DFT results

According to PBEsol, AgSn (P4/nmm) has an electronic density of states near the Fermi level (within about 0.2 eV) of 0.427 states/eV per atom, a Drude ħω_p (rms average over x, y and z) of 8.180 eV, an unscreened plasma energy in the basal plane of 8.809 eV, a Drude ħω_p (c-axis component) of 6.747 eV, a direction-averaged ρλ of 8.735 10⁻¹⁶ Ω m² and a bulk resistivity × MFP, basal plane of 7.658 10⁻¹⁶ Ω m². At the r2SCAN-L level, ZrNi6Al (P4/mmm) shows an electronic density of states near the Fermi level (within about 0.2 eV) of 0.739 states/eV per atom. At the r2SCAN level, CuSn5 (Cmmm) (on the lattice of AgSn5) shows an electronic density of states near the Fermi level (within about 0.2 eV) of 0.493 states/eV per atom. At the HSE06 level, La2Pd2Ge (Immm) shows an electronic density of states near the Fermi level (within about 0.2 eV) of 0.237 states/eV per atom. According to r2SCAN+SOC, Ca3PdAl3Ge2 (P-62m) (remark: doubtful) has an electronic density of states near the Fermi level (within about 0.2 eV) of 0.392 states/eV per atom. At the PBEsol level, Hf2MnIr (Fm-3m) shows an electronic density of states near the Fermi level (within about 0.2 eV) of 0.277 states/eV per atom, a modulus of rigidity (Hill average) of 93.19 GPa, a Young's modulus (Voigt–Reuss–Hill average) of 243.5 GPa, a single-crystal elastic constant C11 of 373.6 GPa, a single-crystal elastic constant C12 of 127.6 GPa and a single-crystal elastic constant C44 of 77.31 GPa. At the r2SCAN level, Mg2Rh (I4/mcm) shows an electronic density of states near the Fermi level (within about 0.2 eV) of 0.332 states/eV per atom, a Drude ħω_p (rms average over x, y and z) of 5.875 eV, an unscreened plasma energy in the basal plane of 6.375 eV, a Drude ħω_p (c-axis component) of 4.719 eV, a direction-averaged ρλ of 12.02 10⁻¹⁶ Ω m² and a bulk resistivity × MFP, basal plane of 10.29 10⁻¹⁶ Ω m². At the SG4 level, Sb4BNAs4 (I-4) shows an electronic density of states near the Fermi level (within about 0.2 eV) of 0.068 states/eV per atom.